DFT (r2SCAN) predicts that the Zr-F complex formed by replacing two Cu atoms with one Zr and one F in copper [No. 225] (108-site supercell, 4.49 Å apart, on lattice sites 4.37 Å apart, sharing 1 host neighbour) has a change in total relaxation volume on association of the two defects of 0.3 Å³, a largest displacement among the host lattice atoms of 0.12 Å, a Zr Bader charge of 1.51 e, a closest Zr-Cu contact of 2.62 Å, an offset Δr(Zr) from the lattice site of 0.01 Å and a F Bader charge of -0.75 e. DFT (r2SCAN) predicts that the N-N pair (interstitial N) in RuAl [Pm-3m] (CsCl type structure, 108-site supercell, 2.43 Å apart, sharing 1 host neighbour, each N beside 2 Al and 2 Ru) has a change in total relaxation volume on association of the two defects of 0.7 Å³, a largest displacement among the host lattice atoms of 0.39 Å, a N Bader charge of -1.63 e and a closest N-Al contact of 1.79 Å. DFT (r2SCAN) predicts that the Si-Cl complex formed by replacing two Mo atoms with one Si and one Cl in molybdenum [No. 229] (108-site supercell, 3.15 Å apart, on lattice sites 2.73 Å apart, sharing no host neighbours) has a change in total relaxation volume on association of the two defects of 0.8 Å³, a largest displacement among the host lattice atoms of 0.08 Å, a Si Bader charge of -0.56 e, a closest Si-Mo contact of 2.69 Å, an offset Δr(Si) from the lattice site of 0.07 Å and a Cl Bader charge of -0.80 e.